TiCuPt (space group P63/mmc) by DFT (PBEsol) => lowest ω_opt(Γ) (< 0 if imaginary) -115.0 cm-1
Ni-Sn compound NiSn4 (space group I4/mmm), biaxially strained by -1.2% in the (001) plane by hybrid DFT (HSE06) => lowest ω_opt(Γ) (< 0 if imaginary) 32.94 cm-1
BaMgOPo (space group P63mc), +3% (0001) biaxial strain, out-of-plane dimension fixed by PET-MAD-S 1.6 (machine-learned potential) => lowest ω_opt(Γ) (< 0 if imaginary) 36.56 cm-1
Mo-Pd-Ir compound Mo2Pd5Ir (space group Amm2), [100], [001] shear strain component = +3.38% by DFT (PBEsol) => lowest ω_opt(Γ) (< 0 if imaginary) 80.38 cm-1
K2AsF5 (space group I4mm) by DFT-LDA => lowest ω_opt(Γ) (< 0 if imaginary) 61.78 cm-1, mean electronic dielectric constant ε∞ 2.336, long-wavelength index of refraction (isotropic average) 1.528, optical birefringence (extraordinary minus ordinary) -0.062
TlSiS3 (space group P-31m) by rVV10 => lowest ω_opt(Γ) (< 0 if imaginary) 22.72 cm-1
ordered Hg0.4Zn0.6S (space group R3m) by Stillinger-Weber (force field) => lowest ω_opt(Γ) (< 0 if imaginary) 33.72 cm-1
Ba-Pd-In-Ga compound BaPdInGa (space group R3m) by WC => lowest ω_opt(Γ) (< 0 if imaginary) 76.31 cm-1
zirconium titanium nickel germanide (ZrTiNi2Ge4) (space group P4mm), at 20 GPa by MACE-MPA-0 (machine-learned potential) => lowest ω_opt(Γ) (< 0 if imaginary) 107.6 cm-1
Sr2Cr2OSe2F2 (space group I4/mmm), at 12 GPa by DFT (r2SCAN) => lowest ω_opt(Γ) (< 0 if imaginary) 104.6 cm-1
SnZrGe2O7 (space group C2) by DFT (r2SCAN) => lowest ω_opt(Γ) (< 0 if imaginary) -41.39 cm-1
Cd2Zn2S3Se (space group Amm2) by PET-MAD-S 1.6 (machine-learned potential) => lowest ω_opt(Γ) (< 0 if imaginary) 40.24 cm-1, Tr(κL)/3 at 300 K 7.955 W/(m·K), lattice thermal conductivity (κxx + κyy + κzz)/3 at 300 K with one isotope per element 8.238 W/(m·K)
Ta-V-Ir compound TaVIr2 (space group I-4m2), at the lattice parameters of TaCoIr2 by DFT (r2SCAN) => lowest ω_opt(Γ) (< 0 if imaginary) 129.7 cm-1
ε-Mn4N, at 3 GPa by DFT (PBEsol) => lowest ω_opt(Γ) (< 0 if imaginary) 130.5 cm-1
BaMgAsBr (space group P4/nmm), biaxially strained by -2% in the (110) plane by hybrid DFT (HSE06) => lowest ω_opt(Γ) (< 0 if imaginary) 44.41 cm-1
Pb4SSe2Te (space group Cmmm) by DFT (r2SCAN) => lowest ω_opt(Γ) (< 0 if imaginary) 15.93 cm-1
scheelite-type LuVO4, at 20 GPa by HSE12s => lowest ω_opt(Γ) (< 0 if imaginary) 131.3 cm-1
GaAl2As2Sb (space group I-4m2), +1.5% uniaxial strain along [100] by DFT (PBEsol) => lowest ω_opt(Γ) (< 0 if imaginary) 64.40 cm-1, Tr(κL)/3 at 300 K 27.22 W/(m·K), lattice thermal conductivity perpendicular to the c axis at 300 K 29.81 W/(m·K), lattice thermal conductivity (κxx + κyy + κzz)/3 at 300 K with one isotope per element 27.59 W/(m·K)
lutetium carbide (Lu3C) (space group Immm), at the lattice parameters of Y3C by DFT (PBEsol) => lowest ω_opt(Γ) (< 0 if imaginary) 84.73 cm-1
Na3WO3F3 (space group R3) by PET-MAD-S 1.6 (machine-learned potential) => lowest ω_opt(Γ) (< 0 if imaginary) 131.4 cm-1
Pt-Pb compound Pt5Pb (space group Cmmm), at the lattice parameters of Pt5Ga by DFT (r2SCAN) => lowest ω_opt(Γ) (< 0 if imaginary) 92.93 cm-1
ordered Sr0.75Ca0.25H2 (space group I4/mmm) by HSE12s => lowest ω_opt(Γ) (< 0 if imaginary) 118.9 cm-1
Nb3TiMo4 (space group P4/mmm) by DFT (PBEsol) => lowest ω_opt(Γ) (< 0 if imaginary) 57.75 cm-1
titanium vanadium carbide (TiV2C2) (space group R-3m) by SG4 => lowest ω_opt(Γ) (< 0 if imaginary) 165.9 cm-1